Computed values

formula  symmetry  case  functional  remark  work function [eV]
Eu2RuH6  Fm-3m  (110) surface, 7.8 Å film  PBEsol  -  2.70
GaPdF6  #2  (0 1 0) facet, 7.5 Å film  PBEsol  -  8.92
Ba4CaAg  P4/mmm  (110) surface, 11.6 Å film  PBEsol  -  2.38
Au4Al  P213  (001) surface, 6.9 Å film  r²SCAN  -  4.83
Mo4NbTa2Ti  #166  (11-20) facet, 4.5 Å film  r²SCAN+SOC  -  4.57
Al3CuRu  #107  (1 1 0) facet, 6.6 Å film  r²SCAN  -  4.60
AlCrTaC  #187  (11-20) facet, 7.4 Å film  HSE06  -  3.84
Ru12W  #204  (0 0 1) facet, 7.1 Å film  r²SCAN  -  4.79
Nb2CSe2  R-3m  sheet, 2 layers  LDA  doubtful: the differences between the cells may be largely numerical noise or rounding  5.30
CoY2Si2  #12  (0 1 0) facet, 8.2 Å film  r²SCAN  -  3.69
HfPd2Au  P4/mmm  (110) surface, 12.1 Å film  BLYP  -  4.26
NiIr3  -  thin film exposing the (100) face, about 8 Å thick, with Ru for the outermost Ir  PBEsol  -  5.12
Ni3PtCo3  #176  (0001) facet, 8.2 Å film  PBEsol  -  5.23
LaBa3O4  #139  (1 0 0) facet, 8.0 Å film  r²SCAN+D4  -  2.55
ordered Hf0.75Ti0.25P  #156  (11-20) facet, 9.0 Å film  r²SCAN  -  4.00
Pt3YP  #107  (1 0 0) facet, 5.9 Å film  r²SCAN  -  4.22
Y3ZnN  Cmcm  (100) surface, 5.3 Å film  PBEsol  -  2.66
InSbGeTe4  -  Ni at the In position in a sheet, 1 in 4  r²SCAN  doubtful  4.65
AuPd  -  thin film exposing the (100) face, about 9 Å thick ({0001} on the underlying hexagonal axes), with Ag for the outermost Au  r²SCAN  -  4.87
GeSbTe3  -  S at the Te position (next to 1 Ge and 2 Sb) in a sheet, 16.7% S  r²SCAN  doubtful  5.31
ZnPt5Co4  #123  (1 1 0) facet, 5.7 Å film  r²SCAN  -  5.03
GaCuPdHf  #216  (1 1 0) facet, 8.8 Å film  HSE06  -  4.25
ordered Sr0.5Ca0.5Ag  #123  (1 1 0) facet, 10.6 Å film  PBEsol  -  2.68
Al5GaCo6  #65  (0 1 0) facet, 6.0 Å film  PBEsol  -  4.93
IrTaSi  #62  (1 1 0) facet, 6.5 Å film  LDA  -  4.43
Sc2AsSe  #166  (11-20) facet, 9.5 Å film  LDA  -  3.71
Al5Ni2PtCo2  #123  (1 0 1) facet, 8.3 Å film  PBEsol  -  4.24
WGeAs  C2/m  (010) surface, 4.9 Å film  PBEsol  -  4.67
Cu8Ge  #139  (1 0 0) facet, 11.4 Å film  vdW-DF3-opt1  -  4.67
RhWTi2  #123  (1 1 0) facet, 4.4 Å film  r²SCAN  -  4.11
CuLuSi  #194  (11-20) facet, 8.1 Å film  N12  -  3.64
PdPtMn2  #47  (1 1 0) facet, 6.6 Å film  PBEsol  not the ground state  4.69